DFT results

## a-InGaZnO4, Zn atom (bonded to 4 O; 3.83 Å from the defect) at interstitial H (charge +1; as a hydroxyl; nearest metals Zn at 2.3 Å, Ga at 2.5 Å, Zn at 2.6 Å, Ga at 2.7 Å and Zn at 3.4 Å)
LAK on r2SCAN geometries results
remark: such values missed their lab check; a learned potential made the glass
C_Q(⁶⁷Zn): 30.6 MHz